Simulation summary

* K<sub>2</sub>ClF (P4/mmm): DFT (LDA) (remark: doubtful: it includes the strain energy of another functional's geometry) ΔE<sub>mix</sub> vs. Fm-3m KCl and Fm-3m KF 124.3 meV atom⁻¹